The (001) face of GdBi (gadolinium monobismuthide) in Fm-3m (film 15.7 angstroms in thickness) was studied in DFT (PBEsol), where its surface energy equals 0.58 J/m².
The (100) surface of BaMg2AgSi in I4mm (4.5 Å film) was studied in r2SCAN+SOC, where its surface energy equals 0.77 J/m².
Within HSE12, a film, in (11-20) orientation, of Ga4N3P (≈8-Å-thick layer with the outermost P substituted by Sb, indices in the ordered crystal's lattice basis) is found to have an electron affinity χ of 3.72 eV.
A neutral missing In atom (v_In) (site 1 of 3) in In5AlAs6 in P-1 (36-atom supercell, referenced to the pure elements) was studied in PET-OMAD-S (machine-learned potential), where its defect formation energy equals 0.95 eV.
La substituting for Ba (17-fold site) in Ba3Ag8Ga3 in P-1 (1 in 6) was studied in r2SCAN meta-GGA, where its ΔE_sub equals -0.64 eV.
Zn on the Si site (Zn_Si) in NiSi (nickel monosilicide) in Pmmn (substituted fraction x = 1/16) was studied in r2SCAN meta-GGA, where its c-axis lattice parameter equals 4.691 Å, its mean distance between the dopant and its 10 nearest neighbours equals 2.516 Å and its relative change in volume per atom equals 0.532 %.
a BaTiV2O8(110) slab in C2/m (film 14.1 angstroms in thickness) was studied in HSE06 hybrid DFT, where its computed smallest valence-to-conduction band gap at the same k-point equals 2.297 eV.
double perovskite MgLa2RhO6 was studied in HSE06 hybrid DFT, where its total magnetic moment per atom equals 0.10 Bohr magnetons per atom.
Within MACE-MPA-0+D3(BJ) (machine-learned potential), Mg4CdHgSe6 in P1 is found to have a G_Hill of 15.33 GPa, a Young's modulus (Voigt–Reuss–Hill average) of 41.60 GPa, a highest zone-center phonon frequency of the computed cell of 284.7 cm^-1, an enthalpy of mixing ΔH_mix from the Cc end members Mg2CdSe3 and Mg2HgSe3 of -0.242 meV/atom, a Voigt-Reuss-Hill Poisson ratio ν_VRH of 0.357 and a longitudinal wave velocity of the polycrystalline aggregate of 3.906 km/s.
Within GAM, Ag3Zn6GaB2O12 in I222 (remark: doubtful) is found to have a hole effective mass (harmonic mean over directions) of 3.421 mₑ.
Within DFT (PBEsol), a neutral missing Te atom (v_Te) (next to 1 Ca, 2 Pb and 3 Sr) in Sr2CaPbTe4 in P2/m (32-atom supercell, referenced to the pure elements) is found to have a defect formation energy of 3.10 eV.
Sn on the Si site (Sn_Si) (6-fold site) in Zr10Si7 in P-31m (substituted fraction x = 1/21) was studied in DFT (PBEsol), where its DOS within ~0.4 eV of E_F equals 0.618 states/eV per atom.